Simulation summary

LDA run on La/W co-substituted anatase TiO₂ with 2 La and 1 W on the Ti sublattice per 8 f.u., lowest-energy arrangement identified, zero stress, space group P1, ideal anatase setting with a ≤ b, monodomain, clamped (constant-strain) response at 0 K (remark: the same calculation in r2SCAN+rVV10 missed its lab check; the anatase cell is probably only metastable; the anatase cell is partly reconstructed) finished: permittivity between fields of ±1 MV/cm (along a) = 38.4, polarization induced by 1 MV/cm (along a, in the stiffer sense) = 3.15 μC/cm², energy density stored at 1 MV/cm (along a, in the stiffer sense) = 1.51 J/cm³, polarization induced by 1 MV/cm (along a, in the softer sense) = 3.48 μC/cm², energy density stored at 1 MV/cm (along a, in the softer sense) = 1.73 J/cm³
LAK on r2SCAN geometries run on amorphous multicomponent oxide with In, Ga and Zn cations in a mole ratio of 4:2:3, O atom (bonded to 2 In, 1 Ga and 1 Zn; 3.57 Å from the defect) at interstitial H (charge -1; as a hydroxyl; nearest metals In at 2.4 Å, In at 2.5 Å, Ga at 2.9 Å, Ga at 2.9 Å and In at 3.1 Å) (remark: such values missed their lab check; a learned potential made the glass; it may ionize in a larger cell; metals trap two of the electrons, and in HSE06 such forms are almost never as stable as charge +1; includes a lasting rearrangement of the glass) finished: quadrupole coupling C_Q of ¹⁷O = 3.15 MHz
HSE06 run on wurtzite ZnO, phosphorus atom occupying a zinc lattice site, in the q = +3 charge state finished: distance from P to O (the 4 nearest O) = 1.56 Å, stretching force constant between P and O (the 4 nearest O) = 25.9 eV/Å²
rev-vdW-DF2 run on HCN* on Al/Ni-terminated NiAl(110) precovered with 7.5 Al(CH₃)/nm², lateral cell area: 0.94 nm² (remark: an adsorbed state may be short-lived) finished: shortest bond from adsorbate C to surface Al = 2.07 Å, shortest bond from adsorbate C to surface Ni = 2.10 Å, shortest bond from adsorbate N to surface Al = 1.86 Å, shortest bond from adsorbate N to surface Ni = 2.11 Å, C-H bond length within the adsorbate = 1.11 Å, C-N bond length within the adsorbate = 1.34 Å
HSE06 run on polar orthorhombic ZrO₂ (space group Pca2_1) with 6.25% of the cations replaced by Al and 3.12% by W, σ = 0, Zr₂₉Al₂WO₆₄ SQS (one configuration), monodomain, direction 1 = longest axis, direction 3 = +P defined from the fluorite structure (remark: not checked against measurements) finished: piezoelectric constant d33,f of a clamped film (along c) = -5.74 pm/V
rev-vdW-DF2 run on reaction Cu(hfac)2* → Cu(hfac)* + hfac* on Al-terminated θ-CuAl2(001) precovered with 1.1 hfac per nm², 1.83 nm² cell, hfac: hexafluoroacetylacetonate (remark: this method missed its lab check on clean surfaces' barriers; the surface itself rearranges; the layer rearranges into a higher form than its reference, and a lower one may exist; only an estimate, as no saddle converged) finished: activation barrier from the adsorbed reactant = 0.06 eV
transition-state theory on r2SCAN+rVV10 run on W(110) (clean surface), reaction Hf(NMe2)4 → Hf(NMe2)3* + NMe2* (Hf(NMe2)4 = tetrakis(dimethylamido)hafnium) at a full inhibitor layer of 1-hexyne (bound by BuCCH → C6H9* + ½ H2; 5.4 per nm²), at a gas pressure of 10 Pa, in a 1.48 nm² simulation cell (remark: not checked against measurements; from a constrained structure, not a true saddle; the final products' energy is unknown; with estimated vibrations) finished: log10 of the net rate per site in s⁻¹, ignoring competing reactions (150 °C) = -74.5, log10 of the net rate per site in s⁻¹, ignoring competing reactions (250 °C) = -61.6, log10 of the net rate per site in s⁻¹, ignoring competing reactions (350 °C) = -52.8
rev-vdW-DF2 run on acetylacetone (enol) adsorbed on Mo(110), with half a layer of O in threefold hollows (2×1), adsorbed as the whole molecule, 0.89 per square nanometre (remark: at best metastable, as a reacted form is lower in r2SCAN+rVV10) finished: shortest bond from adsorbate O to surface Mo = 2.24 Å